DFT results

r2SCAN predicts that InAs (indium(III) arsenide) (space group #216) ([100] tensile test under a steady hydrostatic tensile preload of 2 GPa, otherwise free to deform, stress and strain zeroed after preloading) has a ρv² of the slowest elastic wave at 30% elongation of 3.1 GPa. r2SCAN predicts that AlAs (aluminium arsenide) (space group #216) (under (001)[100] shear, all other stress components relaxed) has a minimum acoustic wave modulus ρv_min² (31.5% shear strain) of 3.6 GPa. r2SCAN gives RuSi (ruthenium monosilicide) (space group #221) (stretched along [111] with all other stress components relaxed to a constant 4 GPa hydrostatic pressure, stress and strain in excess of their hydrostatic values) (remark: past the first instability in r2SCAN) a ρv² of the slowest elastic wave at 10% elongation of 66.1 GPa and a ρv² of the slowest elastic wave at 17.5% elongation of 27.1 GPa. r2SCAN gives PtAl2 (platinum dialuminide) (space group #225) (cubic fluorite, shear plane (111), shear direction [-1-12], all other σij = 0) a minimum acoustic wave modulus ρv_min² (7% shear strain) of 15.9 GPa and a minimum acoustic wave modulus ρv_min² (8.8% shear strain) of 11.4 GPa. r2SCAN gives Y2O3 (yttrium(III) oxide) (space group #206) (bixbyite-type, [110] tensile loading, all other stress components relaxed) a ρv² of the slowest elastic wave at 15% elongation of 21.0 GPa.